{"formula": "monoclinic Ge3SiO8", "sg": "P2/m", "xc": "SevenNet-l3i5 (machine-learned potential)", "volume [Å³/atom]": 9.3}
{"formula": "β-magnesium diphosphate", "sg": "C2/m", "case": "(001) plane strained biaxially by +1.6%", "xc": "DFT-PBEsol", "computed smallest direct gap [eV]": 5.534}
{"formula": "xenotime-type scandium orthophosphate", "case": "-1.5% axial strain in the [110] direction", "xc": "DFT-PBEsol", "mean transverse strain [%]": 0.533}
{"formula": "monoclinic SiGe5N8", "sg": "Pm", "case": "(001) plane strained biaxially by +1.6%, remaining dimensions unchanged", "xc": "DFT-PBEsol", "computed smallest direct gap [eV]": 2.050}
{"formula": "orthorhombic Zn2CrGe2", "sg": "Imm2", "xc": "WC", "computed band gap [eV]": 0.00}
{"formula": "monoclinic Ga2NP", "sg": "Cm", "xc": "PET-OMat-S (machine-learned potential)", "volume [Å³/atom]": 15.9}
{"formula": "cubic RbS4I", "sg": "F-43m", "xc": "MACE-MPA-0 (machine-learned potential)", "volume [Å³/atom]": 47.8}
{"formula": "tetragonal Mg3Ga2O5Cl2", "sg": "I4/mmm", "xc": "PBE+D3(BJ)", "volume [Å³/atom]": 13.4}
{"formula": "monoclinic Ga3AlO6", "sg": "Cm", "case": "+3.6% axial strain in the [100] direction", "xc": "GFN1-xTB (tight binding)", "volume [Å³/atom]": 11.2}
{"formula": "rhombohedral scandium aluminate", "sg": "R3c", "xc": "DFT (LDA)", "remark": "without LO-TO splitting", "top optical phonon [cm-1]": 715}
{"formula": "WS2", "case": "sheet, +2.4% biaxial strain in its plane", "xc": "DFT-HSE06", "computed band gap [eV]": 1.96}
{"formula": "NbV", "sg": "Pm-3m", "xc": "rSCAN", "remark": "doubtful", "volume [Å³/atom]": 15.9}
{"formula": "tetragonal HfZrGeSiO8", "sg": "I-4", "case": "(001) plane strained biaxially by +1.6%", "xc": "DFT-PBE", "lattice constant a [Å]": 4.914, "lattice constant c [Å]": 10.48, "density [g/cm³]": 6.538, "mean distance to the nearest neighbour [Å]": 1.815, "shortest distance from O to its first shell of neighbours [Å]": 1.683, "longest distance from O to its first shell of neighbours [Å]": 1.799}
{"formula": "tetragonal W3ReO12", "sg": "P4/mmm", "xc": "DFT-PBE", "energy of formation [eV/atom]": -2.04}
{"formula": "nickel dioxide", "case": "two-dimensional crystal, +3% in-plane biaxial strain", "xc": "SCAN", "electron affinity [eV]": 7.10}
{"formula": "hexagonal indium monotelluride", "sg": "P6_3/mmc", "case": "(0001) plane strained biaxially by -1.2%", "xc": "PBEsol+D3(BJ)", "remark": "without LO-TO splitting", "top optical phonon [cm-1]": 221}